GaAl3 (Cmmm) | PBEsol+D3(BJ) | calculated E_g: 0.00 eV
BiSbTe₂S (P2/m) | HSE06+D3(BJ) | calculated E_g: 0.29 eV
TlKRb₂Cl₄ (P2/m), lattice parameters set to Rb₂KTlBr₄ values | r2SCAN meta-GGA | calculated E_g: 4.55 eV
CoLuPO (P4/nmm), biaxial ε_∥ = +0.75%, (001) plane | HSE06 hybrid DFT | calculated E_g: 0.00 eV
In₂AgIr (Pmmm) | HSE06 hybrid DFT | calculated E_g: 0.00 eV
Ge₂N₂O (Cmc2₁), biaxial ε_∥ = +1.6%, (001) plane | DFT (PBEsol) | calculated E_g: 2.59 eV
Mo₂BaK₂O₈ (R-3m), +2% [1-100] uniaxial strain, lateral dimensions fixed | r2SCAN meta-GGA | calculated E_g: 4.89 eV
PbAl2Si2O8 (P-3) | HSE06 hybrid DFT | calculated E_g: 5.73 eV
ZrHfCO (R3m) | HSEsol+SOC | calculated E_g: 0.00 eV
InAsO₄ (I4₁/a) | r2SCANh | calculated E_g: 3.34 eV
PbLaS2F (P4/nmm) | vdW-DF-cx | calculated E_g: 0.00 eV
MgAu6In (P-6m2) | HSE06 hybrid DFT | calculated E_g: 0.00 eV